Simulation summary

Formula & Symmetry & Method & Remark & Calculated band gap with spin-orbit coupling [eV] & Calculated least direct gap with spin-orbit coupling [eV] \\
\hline
BiHoRb₂Se₄ & P2/m, #10 & HSE & 4f levels left out & 1.92 & 2.02 \\